Simulation summary

Calculations on Mg2NiS2O2 (Cmmm, orthorhombic) with DFT-r2SCAN yield a mean interatomic distance between sulfur and its 4 nearest neighbouring atoms of 2.499 Å.
With DFT-HSE06, we obtain for BaMgAg (I4/mmm, tetragonal) an electronic DOS in a window of about ±0.2 eV centered on the Fermi energy of 0.609 states/eV per atom.
Calculations on CoNi4 (R-3m) with SevenNet-0 (machine-learned potential) yield a minimum optical phonon frequency ω_min at the Γ point (imaginary modes negative) of 79.36 cm⁻¹.
Calculations on Sb-site Ge (Ge_Sb) in Sn2Sb2STe4 (P-3m1, trigonal) (1/8 substitution) with r²SCAN+rVV10 yield a lattice parameter a of 4.253 Å, a c lattice constant of 17.28 Å, an average of the 6 shortest interatomic distances from the doping site of 3.036 Å and a change in average atomic volume of -1.771 %.
Calculations on Cu substituting for B in zinc-blende BP (F-43m) (1 in 27) with PBEsol+U yield a net spin magnetisation per cell of 0.001 Bohr magnetons and a maximum atom-resolved spin moment of 0.000 Bohr magnetons.
Calculations on Ag substituting for In in ZrIn6 (Fm-3m) (1 in 24) with r²SCAN+SOC yield an electronic DOS in a window of about ±0.4 eV centered on the Fermi energy of 0.484 states/eV per atom.
Calculations on a neutral Se monovacancy (V_Se) (next to 3 Cu and 1 Mn) in Cu6MnWSe8 (P-4m2, tetragonal) (supercell of 32 atoms) with DFT-r2SCAN yield an average outward displacement of the defect's nearest neighbors of 0.454 Å and a displacement d_max of the most displaced host atom of 0.625 Å.
With r²SCAN+SOC, we obtain for the (101) surface of HgGa2Po4 (I-42m) (11.0 Å film) (remark: doubtful: it includes the strain energy of another functional's geometry) a surface energy of 0.3 J/m^2.
Calculations on In2Ga2BAs5 (I-4m2, tetragonal) with optB88-vdW (remark: doubtful: it includes the strain energy of another functional's geometry) yield an E_f of 0.0 eV/atom.
With DFT-r2SCAN, we obtain for a (100) slab of MgAg2GeSe4 (I-4, tetragonal) (5.9 Å slab) a surface energy of 0.4 J/m^2.
With HSEsol, we obtain for a sheet of W2SeTe3 (Cm) (4 layers) (remark: doubtful) an electron affinity of 3.5 eV.
With WC, we obtain for ordered In0.5Al0.5ScO3 (Cm, monoclinic) a calculated energy band gap of 3.4 eV.
With DFT-HSE06, we obtain for a (10-10) film of Mn2Ge (about 14 Å thick) an electronic DOS in a window of about ±0.2 eV centered on the Fermi energy of 0.296 states/eV per atom, a near-EF spin polarization of -11.65 % and a maximum atom-resolved spin moment of 4.118 Bohr magnetons.
With DFT-r2SCAN, we obtain for a neutral Ga-on-In antisite in InGa2Al5N8 (P3m1) (64-atom cell, from the pure elements) a defect formation energy of -1.9 eV.
With AM05, we obtain for Sr-site K (K_Sr) in BaSrNCl (R3m, rhombohedral) (1/7 substitution) a net spin magnetisation per cell of 1 Bohr magnetons and a maximum atom-resolved spin moment of 0.212 Bohr magnetons.
Calculations on a (10-10) slab of Ca2RuGa3 (P6_3/mmc, hexagonal) (9.5 Å slab) with DFT-r2SCAN yield a mean nearest-neighbour (NN) spacing of 2.738 Å, a geometric slab thickness excluding atomic radii of 7.910 Å and a closest atom–atom distance of 2.567 Å.
Calculations on a neutral Sb-on-As antisite (Sb_As) (next to 1 Al and 3 Ga) in ordered Ga0.5Al0.5As0.25Sb0.75 (Pm, monoclinic) (supercell of 32 atoms) with DFT-r2SCAN yield an average outward displacement of the defect's nearest neighbors of 0.129 Å and a displacement d_max of the most displaced host atom of 0.155 Å.
With mBEEF, we obtain for KTlCl2 (R3m, rhombohedral) a calculated energy band gap of 4.4 eV.
Calculations on Pt2Ni2GeTi (P4mm, tetragonal) with DFT-PBEsol yield a calculated energy band gap of 0.0 eV.
Calculations on TiAg8 (I4/mmm, tetragonal) with DFT-r2SCAN yield a calculated energy band gap of 0.0 eV.
With DFT-r2SCAN, we obtain for Zr5Sn4 (P6_3/mcm, hexagonal) an electronic DOS in a window of about ±0.4 eV centered on the Fermi energy of 0.550 states/eV per atom.
With DFT-r2SCAN, we obtain for a neutral Mg-on-In antisite (Mg_In) in Mg5In (Cmmm, orthorhombic) (supercell of 36 atoms) an average outward displacement of the defect's nearest neighbors of 0.013 Å and a displacement d_max of the most displaced host atom of 0.019 Å.
With SCAN+rVV10, we obtain for a neutral Zn monovacancy (V_Zn) in YZnGeN3 (Cc, monoclinic) (supercell of 36 atoms) a net spin magnetisation per cell of 2 Bohr magnetons and a maximum atom-resolved spin moment of 0.548 Bohr magnetons.
Calculations on a neutral Se-on-Ta antisite in TaNb2WSe8 (Pmm2) (48-atom cell, from the pure elements) with PET-OMAD-S (machine-learned potential) (remark: doubtful: it includes the strain energy of another functional's geometry) yield a defect formation energy of 3.5 eV.
Calculations on a neutral S vacancy (site 4 of 6) in TaW2S6 (Cm) (27-atom cell) with rVV10 yield an electronic DOS in a window of about ±0.4 eV centered on the Fermi energy of 0.392 states/eV per atom.
With DFT-HSE06, we obtain for S-site As (As_S) in ordered Na0.5Li0.5HS (C2, monoclinic) (1/8 substitution) a ΔE_sub of 2.7 eV.
With TASK, we obtain for a (100) slab of Cs2PbBr4 (C2/m, monoclinic) (12.5 Å slab) an electron affinity of 1.1 eV.
Calculations on Sn2AgAu3In2Bi2 (P3m1, trigonal) with r²SCAN+D3(BJ)-ATM yield an E_f of 0.0 eV/atom.
Calculations on Mg2Cd5Se2Te5 (Cm, monoclinic) with DFT-r2SCAN yield a lattice parameter a of 7.841 Å, a length of lattice vector b of 4.527 Å and a c lattice constant of 25.96 Å.
Calculations on SrMg2Cu2Sn2 (R-3m) with DFT-HSE06 (remark: doubtful: it includes the strain energy of another functional's geometry) yield an E_f of -0.4 eV/atom.
Calculations on a neutral Pt vacancy (7-fold site) in Ca3Pt7Al2 (C2/m) (36-atom cell) with DFT-PBEsol yield an electronic DOS in a window of about ±0.4 eV centered on the Fermi energy of 0.440 states/eV per atom.
Calculations on a (101) slab of β-MoNi4 (8.9 Å slab) with PET-OMat-S (machine-learned potential) yield a surface energy of 2.8 J/m^2.